DFT results

A full inhibitor layer of 1-hexyne (bound by BuCCH → C6H9* + ½ H2) on bare (0001) face of ruthenium (surface cell area 1.57 nm², 6.3 molecules nm⁻²) was studied in RPBE//r2SCAN+rVV10 (remark: r2SCAN+rVV10 missed its lab check on layers' densities and losses), where its total reaction energy of the layer divided by its number of molecules equals -0.71 eV and its reaction energy of re-inserting the least stable molecule into the layer equals 1.02 eV.
the dissociation of Nb(cyclo[CCHCHCHCH])* into Nb* and cyclo[CCHCHCHCH]* on the Si-terminated NbSi$_2$(10-12) surface was studied in RPBE//rev-vdW-DF2 (remark: this method puts whole depositions too far uphill; the surface itself rearranges), where its reaction energy for separately adsorbed reactants and products equals 1.72 eV.
Within PBEsol ΔSCF on r2SCAN+rVV10 geometries, an N atom (in C4H14HfN3; bonded to 2 H and Hf; accepting an H bond from O) of the adsorbed product of the step O-Hf(C5H5)(NMe2)2* + NH3 → O-Hf(NH2)(NMe2)2* + CpH (earlier: HfCp(NMe2)3 binds at O-H and loses NMe2 as HNMe2) on OH-terminated α-cristobalite SiO$_2$(101) bearing 4.9 single Si–OH groups per square nanometer (θ = 0.61 nm⁻²) (remark: not checked against measurements; the product may have lower forms) is found to have a N 1s CLS relative to N coordinated to 3 H in an isolated NH$_3$ molecule of -2.06 eV.
Within B2GP-PLYP-D3(BJ)//ωB97X-D3(BJ), gaseous WBr2 (name: tungsten dibromide) (remark: not checked against measurements) is found to have a vertical ionisation energy (VIE) of 7.95 eV, an AIE of 7.75 eV and an electron affinity (vertical) of 1.84 eV.
the N_O defect in a-In-Ga-Zn-O with a cation ratio of In:Ga:Zn = 2:2:1 (O site with original O–In bond lengths of 2.10, 2.11, 2.16 and 2.65 Å, E$_F$ at the CBM, referenced to ½N$_2$ and ½O$_2$) was studied in HSE (remark: a learned potential made the glass; not checked against measurements, and a related check on crystals missed; one site in one model), where its E$_{form}$, charge state +1 equals 5.63 eV and its E$_{form}$, charge state -1 equals 3.42 eV.
The reaction Si-H* + SiH3Me → Si-SiH2Me* + H2 (SiH3Me = methylsilane) on Si(110), with one H on each top Si atom (1.25 nm² cell, gas at 10 Pa) was studied in transition-state theory on r2SCAN+rVV10 (remark: this method missed its lab check on sticking probabilities; a lower path may exist), where its log10 of the net rate per site in s⁻¹ at 150 °C, for this reaction in the absence of competing ones equals -25.5, its log10 of the net rate per site in s⁻¹ at 250 °C, for this reaction in the absence of competing ones equals -20.3, its log10 of the net rate per site in s⁻¹ at 350 °C, for this reaction in the absence of competing ones equals -16.7 and its log10 of the net rate per site in s⁻¹ at 450 °C, for this reaction in the absence of competing ones equals -14.2.
The reaction O-H* + O-Zr(NEtMe)3* → (O)2Zr(NEtMe)2* + HNEtMe (later ligand exchange; following O-H* + Zr(NEtMe)4 → O-Zr(NEtMe)3* + HNEtMe; the grafted Zr is bonded to one O and one OH of the surface) on amorphous InGaZnO4 with 6.9 OH per nm² (1.16 nm² cell) was studied in r2SCAN+rVV10 (remark: this method missed its lab check on barriers; a higher saddle may lie on the way; may be largely strain; one patch of a glass that a learned potential made; other bonds change too; the saddle covers only a later part of the step; the saddle may be that of another motion), where its reverse barrier from the adsorbed products equals 0.87 eV and its overall activation energy, largest rise from any state to a later one, with desorption included equals 0.98 eV.
Within RPBE//rev-vdW-DF2, MoBr4 adsorbed on Mo(110) precovered with 14.3 Zn per nm² (1.12 nm² cell) (remark: the same calculation in rev-vdW-DF2 missed its lab check on clean surfaces) is found to have an adsorbate binding energy (negative = attractive) of -0.77 eV.
Within r2SCAN+rVV10, pinacolborane adsorbed on amorphous HfO$_2$ with 6.7 OH/nm² (1.19 nm² of surface per supercell) (remark: not checked against measurements; includes a surface proton's move; one patch of a glass that a learned potential made) is found to have a molecular E$_{ads}$, negative for exothermic adsorption of -1.58 eV.
Within ωB97M-V/SMD//B3LYP-D4, the aqueous cleavage of the Si-O bond of Si(OH)2-O in the ring Si(OH)2O(SiH2O) (a cluster model of strained SiO2) by HF with H3O⁺ (extra explicit H2O: 3, etchant: 1 mol/L, preassociated, mechanism: associative) (remark: this method missed its lab check) is found to have a ΔE$_{el}$(separated reactants → reactant complex) of -39.3 kJ mol⁻¹, an electronic energy of TS1 (Si–F bond formation and 2 H transfers) relative to the separated reactants of -29.2 kJ mol⁻¹, an adduct-intermediate electronic energy measured from the reactants at infinite separation of -88.1 kJ mol⁻¹, a relative electronic energy of transition state 2 (Si-O scission and H transfer, separated reactants as zero) of -86.3 kJ mol⁻¹ and an electronic energy of the product complex relative to the isolated reactants of -167.8 kJ mol⁻¹.
Within scalar-relativistic r2SCAN, a two-atom system of uncharged Ca and Nb in free space (for the lowest-energy unrestricted determinant found) is found to have a spin-squared expectation value ⟨S²⟩ at 0.25 Å of 3.85, a spin-squared expectation value ⟨S²⟩ at 0.3 Å of 8.75, a spin-squared expectation value ⟨S²⟩ at 0.35 Å of 3.82, a spin-squared expectation value ⟨S²⟩ at 0.4 Å of 3.76, a spin-squared expectation value ⟨S²⟩ at 0.45 Å of 3.76 and a spin-squared expectation value ⟨S²⟩ at 0.5 Å of 0.78.
an isolated Cu adatom on Cu(100) with 0.25 ML of Mg substituted into the surface layer was studied in transition-state theory on RPBE with r2SCAN+rVV10's prefactor (remark: not checked against measurements; the adatom is metastable, as it's lower once it enters or rearranges the surface; the added element's arrangement is assumed), where its site-to-site jump frequency per path along the easiest direction at 25 °C equals 180000 s⁻¹, its site-to-site jump frequency per path along the easiest direction at 100 °C equals 6.2e+06 s⁻¹, its site-to-site jump frequency per path along the easiest direction at 250 °C equals 3.5e+08 s⁻¹ and its site-to-site jump frequency per path along the easiest direction at 400 °C equals 3.3e+09 s⁻¹.